Compound & Space group & Case & Functional & Result \\
\hline
hexagonal Ge1 Li1 Y1 & P$\bar{6}$2m & - & r²SCAN & average vacancy-set energy 2.15 eV \\
ScHf2Sn & Cmcm & - & r²SCAN & K$_0$ 88 GPa \\
tetragonal Be1 Ga2 N4 Si1 & I$\bar{4}$2m & - & r²SCAN & calculated density 4.92 g/cm^3; energy relative to competing phases 52 meV per atom; cohesive energy E$_c$ 5.14 eV/atom \\
rhombohedral Al2 C1 O1 & R$\bar{3}$m & Cu$_{Al}$ & the study of a defect (r²SCAN, against HSE06's band edges, with one trapped carrier's self-interaction removed) & ΔE$_f$ of the defect at midgap under optimal growth conditions for its formation 1.49 eV \\